{"formula": "Ga dangling-bond centre with two As and one O neighbours near the interface of Al2O3 and cation-terminated In0.5Ga0.5As(001)", "case": "0.5 Å into the In0.5Ga0.5As from interface 2, the lower cation-terminated (001) face of In0.5Ga0.5As against Al2O3, total charge +1, reaction: Ga-H + H on an anion → bare Ga + H2", "xc": "DFT (r2SCAN)", "remark": "one path at one site in one model; not checked against measurements", "energy of the initial configuration referenced to the lone neutral dangling bond, a free H2 molecule and a hole at the In0.5Ga0.5As VBM [eV]": -1.37, "transition state energy (E_TS) with respect to the isolated neutral DB, gaseous H2 and a hole at the In0.5Ga0.5As valence band edge [eV]": -0.58, "FS energy vs. bare neutral DB, H2(g) and a hole at the In0.5Ga0.5As VB edge [eV]": -0.86}